When F15Fe3Mn2 in C2/c is calculated with r2SCAN+U, the density is 3.66 g/cc and the energy relative to competing phases is 1 meV/atom.

When Ag2Cs4Te3 in C2/c is calculated with DFT (r2SCAN), the density is 4.23 g/cc and the cohesive energy Ec is 2.60 eV/atom.

When AlO3V in C2/m is calculated with DFT-PBE, the density is 3.97 g/cc, the energy relative to competing phases is 72 meV/atom, the cohesive energy Ec is 6.19 eV/atom and the electronic density of states at the Fermi level N(EF) is 0.45 per eV per atom.

We ran r2SCAN+rVV10 on antimony trisulfide in C2 and found that its density is 4.34 g/cc, its energy relative to competing phases is 41 meV/atom and its cohesive energy Ec is 3.24 eV/atom. Experimentally, Sb2S3 (Pnma) has a density of 4.64 g/cm³ (288 to 298 K) and a cohesive energy of 3.12 eV per atom (heats of formation).

We ran DFT (r2SCAN) on CCo2MnSc in P4/mmm and found that its density is 6.06 g/cc, its cohesive energy Ec is 5.03 eV/atom and its electronic density of states at the Fermi level N(EF) is 0.55 per eV per atom.

We ran DFT (r2SCAN) on YCrO4 in I41/a and found that its density is 4.84 g/cc, its energy relative to competing phases is 9 meV/atom and its cohesive energy Ec is 5.99 eV/atom.

When lanthanum vanadite in R-3m is calculated with PBE+U, the density is 6.46 g/cc.

We ran DFT (r2SCAN) on potassium thioantimonite in R3c and found that its density is 2.64 g/cc, its energy relative to competing phases is 21 meV/atom and its cohesive energy Ec is 3.14 eV/atom.

We ran DFT-PBE on GaNb3Sn3Zr2 in P63/mcm and found that its density is 8.22 g/cc, its energy relative to competing phases is 59 meV/atom, its cohesive energy Ec is 5.40 eV/atom and its electronic density of states at the Fermi level N(EF) is 0.66 per eV per atom.

We ran DFT (r2SCAN) on LiS2Y in Cm and found that its density is 3.19 g/cc, its energy relative to competing phases is 34 meV/atom and its cohesive energy Ec is 4.99 eV/atom.

We ran DFT (r2SCAN) on Cr3InS6 in R-3 and found that its density is 3.94 g/cc, its energy relative to competing phases is 18 meV/atom and its cohesive energy Ec is 4.02 eV/atom.

When CdCsLuTe3 in Cmcm is calculated with DFT (r2SCAN), the density is 5.92 g/cc, the energy relative to competing phases is -9 meV/atom and the cohesive energy Ec is 3.40 eV/atom. In experiments on CdCsLuTe3 (Cmcm), the density is 6.106 g/cm³ (orthorhombic, X-ray density).

When lithium ozonide in P42nm is calculated with DFT (r2SCAN), the density is 2.03 g/cc and the cohesive energy Ec is 3.12 eV/atom.

We ran DFT (r2SCAN) on AsCaCu in P63/mmc and found that its density is 4.98 g/cc, its energy relative to competing phases is -87 meV/atom and its cohesive energy Ec is 3.90 eV/atom.

We ran r2SCAN+U on KCoCl4 in I41/a and found that its density is 2.32 g/cc and its energy relative to competing phases is 62 meV/atom.

When Sc5MoS9 in R3 is calculated with DFT (r2SCAN), the density is 3.27 g/cc, the energy relative to competing phases is 75 meV/atom and the cohesive energy Ec is 5.38 eV/atom.

We ran r2SCAN+rVV10 on Cl2F2MgRb2 in I4/mmm and found that its density is 3.46 g/cc, its energy relative to competing phases is 113 meV/atom and its cohesive energy Ec is 3.98 eV/atom.

When Tl2PbBr4 in Cc is calculated with r2SCAN+rVV10, the density is 6.98 g/cc and the cohesive energy Ec is 2.95 eV/atom.

When Br4CrK2 in P-1 is calculated with r2SCAN+rVV10, the density is 3.60 g/cc and the cohesive energy Ec is 3.19 eV/atom.

When ordered Cd0.5Zn0.5Te in Pna21 is calculated with DFT (r2SCAN), the density is 5.66 g/cc, the energy relative to competing phases is 7 meV/atom and the cohesive energy Ec is 2.33 eV/atom.

When LaMnSiF in P4/nmm is calculated with r2SCAN+rVV10, the density is 5.55 g/cc, the cohesive energy Ec is 5.28 eV/atom and the electronic density of states at the Fermi level N(EF) is 0.089 per eV per atom.

We ran DFT (r2SCAN) on Fe6CoGa in P4/mmm and found that its density is 8.07 g/cc, its energy relative to competing phases is 33 meV/atom, its cohesive energy Ec is 4.54 eV/atom and its electronic density of states at the Fermi level N(EF) is 0.37 per eV per atom.

We ran r2SCAN+rVV10 on silver hexathiohypodiphosphate in P312 and found that its density is 4.41 g/cc and its cohesive energy Ec is 3.38 eV/atom.

When HgRb2Se in Fm-3m is calculated with r2SCAN+rVV10, the density is 5.51 g/cc and the cohesive energy Ec is 2.19 eV/atom.